| Crystal | Case | Theory | Remark | Shortest bond length Ta-N [Å] | Longest bond length Ta-N [Å] | Bond length Ta-N (to the surface) [Å] | Height above the adsorbate-free surface's top heavy atom [Å] |
|---|---|---|---|---|---|---|---|
| β-Si3N4(0001) with 6.0 NH2 and 6.0 NH per nm² | Ta atom (in C8H21N3Ta; bonded to 3 N, and to N of the surface) of the adsorbed product of the step N-Ta(NtBu)(NEt2)2* + NH3 → N-Ta(NtBu)(NH2)(NEt2)* + HNEt2 (earlier: Ta(NtBu)(NEt2)3 binds at N-H and loses NEt2 as HNEt2), coverage 0.67 per nm² | r2SCAN+rVV10 | the product may have lower forms | 1.79 | 1.99 | 2.00 | 2.0 |